OFR2 gives AgHg₂AlS₄ in I-42m, tetragonal (remark: doubtful) a hole mass (harmonic mean over directions) of 1.125 m_e.